zinc blende boron phosphide (F-43m, No. 216) by PET-OMAD-S+D3(BJ) (machine-learned potential) → bulk modulus 166 GPa; vs experiment: bulk modulus = 172 GPa
Co2PtIrSi4 (Pm) by PET-OMat-S (machine-learned potential) → bulk modulus 187 GPa
Ge9Si (I-4m2) by PET-OMat-S (machine-learned potential) → bulk modulus 58 GPa
RbNb4O5F (P4/mmm, No. 123) by SevenNet-l3i5 (machine-learned potential) → bulk modulus 141 GPa
zinc metastannate (R-3, No. 148), with the lattice vectors of ZnGeO3 by MACE-MPA-0 (machine-learned potential) → bulk modulus 296 GPa
NiCu2Be (P4/mmm, No. 123) by MACE-MPA-0 (machine-learned potential) → bulk modulus 159 GPa
Sn2CdSeTe2 (P2_1/m, No. 11) by PET-OMat-S (machine-learned potential) → bulk modulus 35 GPa
cubic perovskite AgMgF3 (Pm-3m, No. 221), with the lattice vectors of NaMgF3 by PBE+D3(BJ) → bulk modulus 95 GPa
hunchunite (Au2Pb) by PET-MAD-S 1.6 (machine-learned potential) → bulk modulus 88 GPa
AlSn2N (P6_3/mmc, No. 194) by PET-OMAD-S (machine-learned potential) → bulk modulus 66 GPa
TaVC2 (P4/mmm, No. 123), with the lattice vectors of TaNbC2 by r2SCAN → bulk modulus 214 GPa
ordered Ga0.875Al0.125Bi (P-4m2, No. 115) by PET-OMat-S (machine-learned potential) → bulk modulus 36 GPa